Calculated properties

Q: What does r2SCAN give for SnFeTa in F-43m?
A: The maximum atomic magnetic moment μ_max is 1.59 μB, the volume magnetization μ_0M is 0.22 T, the absolute value of the spin polarization at E_F is 100 % and the lowest energy among non-FM spin configurations, referenced to FM is 18 meV per magnetic atom.

Q: What does r2SCAN+U+rVV10 give for Mo2Ni6Sb2O17 in R32 (remark: the magnetic order is undecided)?
A: The maximum atomic magnetic moment μ_max is 1.70 μB, the volume magnetization μ_0M is 0.00 T and the lowest energy among non-FM spin configurations, referenced to FM is -13 meV per magnetic atom.

Task: estimate the r2SCAN result for Ru2NaK3O8 in C2/c.
Answer: maximum atomic magnetic moment μ_max 0.79 μB, volume magnetization μ_0M 0.00 T and lowest energy among non-FM spin configurations, referenced to FM -7 meV per magnetic atom

Task: estimate the r2SCAN result for Fe6Sn2N in I4/mmm.
Answer: maximum atomic magnetic moment μ_max 2.73 μB, volume magnetization μ_0M 0.00 T, absolute value of the spin polarization at E_F 0.00 % and lowest energy among non-FM spin configurations, referenced to FM -83 meV per magnetic atom

Q: What does r2SCAN give for PbPt24Ni6Ho in P4/mmm (remark: 4f moments left out; the magnetic order is undecided)?
A: The maximum atomic magnetic moment μ_max is 1.24 μB, the volume magnetization μ_0M is 0.18 T, the absolute value of the spin polarization at E_F is 2 % and the lowest energy among non-FM spin configurations, referenced to FM is -4 meV per magnetic atom.

Q: What does r2SCAN give for Co2Ni3Zn2Ga2Ge2 in Immm?
A: The maximum atomic magnetic moment μ_max is 1.32 μB and the lowest energy among non-FM spin configurations, referenced to FM is -23.1 meV per magnetic atom.

Q: What does PBE0 give for MnCaSiO5 in C2/c?
A: The maximum atomic magnetic moment μ_max is 2.46 μB, the volume magnetization μ_0M is 0.00 T and the lowest energy among non-FM spin configurations, referenced to FM is -30 meV per magnetic atom.

Q: What does r2SCAN+U give for NiTi7V7O28P in P1 (remark: the magnetic order is undecided)?
A: The maximum atomic magnetic moment μ_max is 1.70 μB, the volume magnetization μ_0M is 0.18 T and the lowest energy among non-FM spin configurations, referenced to FM is -1 meV per magnetic atom.